Pt4Rh4Ti3ScMg4 in P-42m / DFT-HSE06 / density of states within about 0.4 eV of the Fermi energy: 0.397 states/eV per atom
AuPtNi3Sc in R3m / r²SCAN+rVV10 / density of states within about 0.4 eV of the Fermi energy: 0.867 states/eV per atom
Mo13Ti3 in Amm2 / DFT-PBEsol / density of states within about 0.4 eV of the Fermi energy: 0.615 states/eV per atom
InZnLa in P63mc / DFT (LDA) / density of states within about 0.4 eV of the Fermi energy: 0.384 states/eV per atom
Ga4CuAu3Sr2 in C222, substitutional Ge on the Ga site (site 1 of 3), on 1 of 12 sublattice sites / DFT-HSE06 / density of states within about 0.4 eV of the Fermi energy: 0.359 states/eV per atom
SnNb2 in I4/mmm, neutral Sn-site vacancy, periodic cell with 27 atoms / OFR2 / density of states within about 0.4 eV of the Fermi energy: 0.724 states/eV per atom
Ga5Co6Ge in Cmmm, neutral Co-site vacancy (next to 6 Co, 6 Ga and 2 Ge), periodic cell with 36 atoms / r²SCAN+rVV10 / density of states within about 0.4 eV of the Fermi energy: 0.445 states/eV per atom / spin polarization near EF: 18.43 % / net spin magnetization integrated over the cell: 7.996 Bohr magnetons / maximum atom-resolved spin moment: 0.821 Bohr magnetons
Ba2AuIn4Ge3 in C222, Ga substituting for Ge (4-fold site), 1 in 9 / DFT-HSE06 / density of states within about 0.4 eV of the Fermi energy: 0.315 states/eV per atom
Ti2Te3 in R-3 / DFT (LDA) / density of states within about 0.4 eV of the Fermi energy: 0.828 states/eV per atom
Nb2HfSe6, substitutional Ta on the Nb site in a sheet, on 1 of 6 sublattice sites / HISS (remark: doubtful: the cells may differ in a second way, such as a distortion that only some of them made, so their differences needn't come from the stated change) / density of states within about 0.4 eV of the Fermi energy: 0.076 states/eV per atom
Cr3Si-type AlMo3, substitutional Re on the Mo site, on 1 of 24 sublattice sites / MS0 / density of states within about 0.4 eV of the Fermi energy: 0.449 states/eV per atom
MnIn2S2Se2 in Cm, Fe substituting for Mn, 1 in 4 / vdW-DF2 / density of states within about 0.4 eV of the Fermi energy: 0.277 states/eV per atom / spin polarization near EF: 34.37 % / net spin magnetization integrated over the cell: 0.698 Bohr magnetons / maximum atom-resolved spin moment: 3.869 Bohr magnetons
BiTi2Hf2Sb in I4mm / HISS / density of states within about 0.4 eV of the Fermi energy: 0.445 states/eV per atom
PtY6Te3S2 in C2/m / DFT-PBEsol / density of states within about 0.4 eV of the Fermi energy: 0.478 states/eV per atom
Si8C2Sn3Ge3 in C2 / HLE17 / density of states within about 0.4 eV of the Fermi energy: 0.081 states/eV per atom
In6Mg5Sr in Cmmm / DFT (LDA) / density of states within about 0.4 eV of the Fermi energy: 0.408 states/eV per atom